Calculated properties

At the RPBE level, Ar on Ni's site at the 1/2⟨110⟩ edge dislocation in nickel (Ni) in Fm3̄m (Burgers vector 1/2⟨110⟩, line along ⟨112⟩, glide plane (111), one defect per 8.7 Å of line) shows a nearest-neighbor distance of Ar in the bulk of 2.63 Å, a Lowdin charge of Ar, bulk of 0.24 e and a Hirshfeld moment on the Ar atom in the bulk crystal of 0.02 μ_B.

At the GGA-PBEsol level, Ar on Rh's site at the 1/2⟨110⟩ 60° dislocation in elemental rhodium (Rh) in Fm3̄m (Burgers vector 1/2⟨110⟩, line along ⟨110⟩, glide plane (111), one defect per 8.0 Å of line) shows a nearest-neighbor distance of Ar in the bulk of 2.72 Å and a Lowdin charge of Ar, bulk of 0.33 e.